{"formula": "BeRbCsF4", "sg": "P2_1/m, no. 11", "xc": "r²SCAN", "elastic stiffness C44 [GPa]": 7.2, "elastic stiffness C55 [GPa]": 7.7, "elastic stiffness C66 [GPa]": 6.8, "elastic stiffness C15 [GPa]": -6.2, "elastic stiffness C25 [GPa]": -2.6, "elastic stiffness C35 [GPa]": -5.4}
{"formula": "ZrInAgSe3", "sg": "P2_1/m, no. 11", "xc": "r2SCAN+rVV10", "elastic stiffness C46 [GPa]": 2.6}
{"formula": "Au6MgSc5", "sg": "Immm, no. 71", "xc": "r²SCAN", "elastic stiffness C11 [GPa]": 167, "elastic stiffness C12 [GPa]": 91.3, "elastic stiffness C13 [GPa]": 68.9, "elastic stiffness C22 [GPa]": 134, "elastic stiffness C23 [GPa]": 87.6, "elastic stiffness C33 [GPa]": 166}
{"formula": "AuCuSe4", "sg": "P2_1/m, no. 11", "xc": "r²SCAN", "elastic stiffness C11 [GPa]": 33.5, "elastic stiffness C12 [GPa]": 28.0, "elastic stiffness C13 [GPa]": 26.7, "elastic stiffness C22 [GPa]": 89.4, "elastic stiffness C23 [GPa]": 20.9, "elastic stiffness C33 [GPa]": 137}
{"formula": "HfCrBiO6", "sg": "P4_2nm, no. 102", "xc": "r2SCAN+U", "elastic stiffness C11 [GPa]": 242, "elastic stiffness C12 [GPa]": 169, "elastic stiffness C13 [GPa]": 139, "elastic stiffness C33 [GPa]": 399, "elastic stiffness C44 [GPa]": 94.9, "elastic stiffness C66 [GPa]": 196}
{"formula": "Zn2CuBa", "sg": "R3m, no. 160", "xc": "r²SCAN", "elastic stiffness C11 [GPa]": 103, "elastic stiffness C12 [GPa]": 38.3, "elastic stiffness C13 [GPa]": 19.1, "elastic stiffness C33 [GPa]": 77.7, "elastic stiffness C44 [GPa]": 2.9, "elastic stiffness C14 [GPa]": -0.5}
{"formula": "IrMn3Nb2", "sg": "P6_3/mmc, no. 194", "xc": "r²SCAN", "elastic stiffness C11 [GPa]": 285, "elastic stiffness C12 [GPa]": 96.4, "elastic stiffness C13 [GPa]": 94.5, "elastic stiffness C33 [GPa]": 342, "elastic stiffness C44 [GPa]": 111}
{"formula": "Y2CuInSe4", "sg": "Cmcm", "xc": "r2SCAN+rVV10", "elastic stiffness C44 [GPa]": 18.8, "elastic stiffness C55 [GPa]": 26.5, "elastic stiffness C66 [GPa]": 41.4}
{"formula": "NiPS4", "sg": "P-1, no. 2", "xc": "r2SCAN+rVV10", "elastic stiffness C11 [GPa]": 15.0, "elastic stiffness C12 [GPa]": 13.0, "elastic stiffness C13 [GPa]": 9.8, "elastic stiffness C22 [GPa]": 47.6, "elastic stiffness C23 [GPa]": 33.6, "elastic stiffness C33 [GPa]": 40.6}
{"formula": "rock salt holmium antimonide", "xc": "r2SCAN+rVV10", "elastic stiffness C11 [GPa]": 170, "elastic stiffness C12 [GPa]": 17.8, "elastic stiffness C44 [GPa]": 29.4}
{"formula": "CoMnB2", "sg": "Amm2, no. 38", "xc": "r²SCAN", "elastic stiffness C44 [GPa]": 168, "elastic stiffness C55 [GPa]": 178, "elastic stiffness C66 [GPa]": 175}
{"formula": "Cs3FeO3", "sg": "P21/c", "xc": "r2SCAN+U", "elastic stiffness C44 [GPa]": 15.4, "elastic stiffness C55 [GPa]": 10.4, "elastic stiffness C66 [GPa]": 10.3, "elastic stiffness C15 [GPa]": 5.7, "elastic stiffness C25 [GPa]": 0.0, "elastic stiffness C35 [GPa]": 7.3}
{"formula": "scandium vanadate", "sg": "P2/c, no. 13", "xc": "r²SCAN", "elastic stiffness C46 [GPa]": -30.0}
{"formula": "C2H4O6P2Sn2", "sg": "P21/c", "xc": "r2SCAN+rVV10", "elastic stiffness C46 [GPa]": 3.7}
{"formula": "C8H8CuN6O4", "sg": "P2_1/c, no. 14", "xc": "r2SCAN+rVV10", "elastic stiffness C46 [GPa]": 0.3}
{"formula": "Al4ScY3", "sg": "P4/mmm, no. 123", "xc": "r²SCAN", "elastic stiffness C11 [GPa]": 90.0, "elastic stiffness C12 [GPa]": 59.5, "elastic stiffness C13 [GPa]": 57.2, "elastic stiffness C33 [GPa]": 93.7, "elastic stiffness C44 [GPa]": 74.7, "elastic stiffness C66 [GPa]": 76.4}